Computed values

The (10-10) surface of trigonal CoPt₂Ni₃ [P-3m1] (4.6 Å film) was studied in HSE, where its work function φ equals 4.71 eV.
A (001) film of Sr2PdIn2 (about 11 Å thick (on the ordered crystal's own axes), with Al for the outermost In) was studied in HSE, where its work function φ equals 2.92 eV.
Within optPBE-vdW, the (010) surface of monoclinic Ni₇Al₃ [C2/m] (7.3 Å film) is found to have a work function φ of 4.81 eV.
The (110) surface of monoclinic Sr₄Cu₂Al₃ [C2/m] (7.8 Å film) was studied in r²SCAN, where its work function φ equals 2.46 eV.
The (110) surface of tetragonal Mg₃Au₂Zn [P4/mmm] (11.7 Å film) was studied in r²SCAN, where its work function φ equals 4.06 eV.
Within GGA-PBEsol, the (110) surface of tetragonal V₄W₃Mn [P4/mmm] (8.5 Å film) is found to have a work function φ of 4.84 eV.
Within HSE, the (110) surface of tetragonal VWSn [I4/mmm] (6.7 Å film) (remark: doubtful) is found to have a work function φ of 4.67 eV.
The (100) surface of tetragonal Sr₄Au₂N [I4/mmm] (5.1 Å film) was studied in GGA-PBEsol, where its work function φ equals 2.59 eV.
Within GGA-PBEsol, the (100) surface of tetragonal PdAu₄Ag₃ [I4/mmm] (10.1 Å film) is found to have a work function φ of 4.93 eV.
The (0001) surface of Pt3Sn [P63/mmc] (6.9 Å film) was studied in HSE12s, where its work function φ equals 5.23 eV.
The (100) surface of tetragonal Nb₂Au [P4/nmm] (8.4 Å film) was studied in DFT-LDA, where its work function φ equals 3.62 eV.
The (001) surface of PtAu5Cu6 [Immm] (5.9 Å film) was studied in r²SCAN, where its work function φ equals 4.90 eV.